First-principles data

Compound  Space group  Theory  Remark  Result
W$_{2}$Ni$_{9}$Pt  I4/mmm, no. 139  r2SCAN  -  volume 11.6 A^3/atom
Ag$_{8}$Ta$_{7}$PoF$_{48}$  Cmmm, no. 65  r2SCAN  the magnetic order is undecided  maximum on-site magnetic moment 0.11 μB; saturation magnetization 0.01 T